DFT results

HSE06 on r2SCAN geometries run on amorphous InGaZnO4 quenched at 3 K/ps, In atom (neighbours O at 2.05, 2.14, 2.29 and 2.41 Å; nearest metal Ga at 3.03 Å; 2.38 Å from the defect) with the most spin in its sphere at an O vacancy holding one H (charge 0; as H on metal; the missing O was bonded to 2 In, 1 Ga and 1 Zn; nearest metals In at 1.6 Å, Ga at 2.3 Å, Zn at 2.3 Å, In at 2.4 Å and Ga at 3.4 Å) (remark: not checked against measurements; a learned potential made the glass; it may ionize in a larger cell; this method's Ga and In couplings were 30 to 70% too small in two measured radicals; the isotropic part lacks core polarization; this form is never the stable one in HSE06) finished: isotropic ¹¹⁵In hyperfine coupling = 7454 MHz, principal ¹¹⁵In hyperfine value (smallest in size) = 7346 MHz, principal ¹¹⁵In hyperfine value (middle in size) = 7352 MHz, principal ¹¹⁵In hyperfine value (largest in size) = 7664 MHz